| Crystal | Case | Theory | Remark | Ground-state Hf partial charge from intrinsic atomic orbitals [e] |
|---|---|---|---|---|
| HfO2/SiO2/Si(110) | Hf atom (bonded to 5 O at 1.98 to 2.15 Å; 2.0 Å from the defect's centre; 0.2 Å into the amorphous SiO2 from the SiO2/HfO2 interface nearest the channel's upper face) at an O vacancy (charge 0; 1.5 Å into the amorphous HfO2 from the SiO2/HfO2 interface nearest the channel's upper face) in a stack | hybrid DFT (HSE06) | one small model of the interface | 1.48 |
| HfO2 on InGaZnO4 (both amorphous) | added Hf atom (bonded to 6 O at 1.95 to 2.24 Å; 2.9 Å into the amorphous InGaZnO4 from the interface) at Hf on Ga's site with added H (charge +2; 2.3 Å into the amorphous InGaZnO4 from the interface) in a stack | hybrid DFT (HSE06) | one small model of the interface; includes a wider rearrangement of the stack | 1.55 |